First-principles data

Calculations on Au6PdCoMn in Cm with GGA-PBEsol yield a mixing energy relative to Mn2PdAu6 and Co2PdAu6 in the C2/m structure of 0.434 meV per atom, a ν_H of 0.386, a polycrystalline longitudinal sound velocity of 3.742 km s⁻¹, a v_t (polycrystal) of 1.612 km s⁻¹ and a Debye temperature Θ_D from the average sound velocity of 216.3 K.